Zr-Ir-Sn compound ZrIrSn in P-62c by HISS → DOS within ~0.4 eV of EF 0.238 states/eV per atom
Hf-Ag-Zn compound HfAgZn in I4mm, neutral V_{Zn}, 27-atom supercell by DFT (PBEsol) → DOS within ~0.4 eV of EF 0.765 states/eV per atom
Ir-Rh-In compound IrRhIn2 in P4/mmm, neutral V_{Rh}, 32-atom supercell by DFT (r2SCAN) → DOS within ~0.4 eV of EF 0.383 states/eV per atom
Fe5Ge3 (iron germanide) in P63/mcm, Ni_{Fe} (8-fold site), substitution level 1/20 by DFT (r2SCAN) → DOS within ~0.4 eV of EF 0.666 states/eV per atom, spin polarization P close to the Fermi level -49.82 %, total spin moment ms of the cell 45.82 μB, maximum site-projected spin moment 2.842 μB
La3Y2ScTe6 (lanthanum yttrium scandium telluride) in C2/m, neutral Sc_{La} (site 1 of 2), 36-atom supercell by DFT-LDA → DOS within ~0.4 eV of EF 0.698 states/eV per atom
Hf-Rh-Al compound HfRhAl in Pnma by vdW-DF3-opt1 → DOS within ~0.4 eV of EF 0.502 states/eV per atom
beta-Nb2C in P-31m, In substituting for Nb, 1 in 18 by SCAN+rVV10 → DOS within ~0.4 eV of EF 0.447 states/eV per atom
L12 MnNi3 in Pm-3m, In substituting for Mn, 1 in 8 by DFT (PBEsol) → DOS within ~0.4 eV of EF 1.138 states/eV per atom, spin polarization P close to the Fermi level 13.59 %, total spin moment ms of the cell 32.96 μB, maximum site-projected spin moment 3.154 μB
Y2Co4Si3P in P4mm by optPBE-vdW → DOS within ~0.4 eV of EF 0.639 states/eV per atom, spin polarization P close to the Fermi level 7.09 %, maximum site-projected spin moment 0.272 μB
Co2AlSi2 (cobalt aluminum silicide) in P-3m1 by DFT-LDA → DOS within ~0.4 eV of EF 0.327 states/eV per atom
Ta2WN3 in P3, Sb substituting for W, 1 in 6 by hybrid DFT (HSE06) → DOS within ~0.4 eV of EF 0.227 states/eV per atom
Ti2CAs in P63/mmc, Al_{As}, x_Al = 25% by LDA (VWN) → DOS within ~0.4 eV of EF 0.528 states/eV per atom
Ca2ScRh7P3 (calcium scandium rhodium phosphide) in I-4m2, neutral V_{Rh} (site 2 of 4), 26-atom supercell by vdW-DF2 → DOS within ~0.4 eV of EF 0.602 states/eV per atom
Hf5Ta2C7 (hafnium tantalum carbide) in C2/m, neutral V_{C} (site 4 of 4), 42-atom supercell by r²SCAN+rVV10 → DOS within ~0.4 eV of EF 0.212 states/eV per atom
Ta4V2C3 (tantalum vanadium carbide) in P3m1, neutral O_{i}, 36-atom supercell by hybrid DFT (HSE06) → DOS within ~0.4 eV of EF 0.331 states/eV per atom
Fe3Ga in Pm-3n, Cd substituting for Ga, 1 in 8 by DFT (r2SCAN) → DOS within ~0.4 eV of EF 0.557 states/eV per atom, spin polarization P close to the Fermi level -33.20 %, total spin moment ms of the cell 59.04 μB, maximum site-projected spin moment 2.612 μB
TaVMn2Ir2Al2 in P-4m2, neutral Mn_{Ta}, 32-atom supercell by DFT (r2SCAN) (remark: doubtful: the run may have ended in a false, metastable or unconverged electronic or spin state) → DOS within ~0.4 eV of EF 0.455 states/eV per atom, spin polarization P close to the Fermi level -34.06 %, total spin moment ms of the cell 8.012 μB, maximum site-projected spin moment 3.775 μB
Sr-Mg-In-Al compound SrMgIn2Al in I-4m2 by DFT-LDA → DOS within ~0.4 eV of EF 0.287 states/eV per atom
Ca-Pd-Ga compound Ca5PdGa2 in Fmmm, In_{Ga}, substitution level 1/8 by hybrid DFT (HSE06) (remark: doubtful: it relaxed to a cell whose proportions differ from the given one's by over 8%) → DOS within ~0.4 eV of EF 0.583 states/eV per atom
LaCuO3 (lanthanum copper oxide) in Imma, neutral O_{i}, 40-atom supercell by DFT (r2SCAN) → DOS within ~0.4 eV of EF 0.362 states/eV per atom
rutile-type iridium dioxide, Na_{Ir}, substitution level 1/8 by rMS-RPBEl → DOS within ~0.4 eV of EF 0.526 states/eV per atom
LaPt4Pd in P-6m2, In substituting for Pd, 1 in 6 by DFT (PBEsol) → DOS within ~0.4 eV of EF 0.661 states/eV per atom
MoSi (molybdenum silicide) in P4/nmm, neutral Si_{Mo}, 32-atom supercell by hybrid DFT (HSE06) → DOS within ~0.4 eV of EF 0.278 states/eV per atom
ZrPtSe2Te2 in P3m1, Sb_{Se} (next to 3 Zr), substitution level 1/8 by r²SCAN+SOC → DOS within ~0.4 eV of EF 0.213 states/eV per atom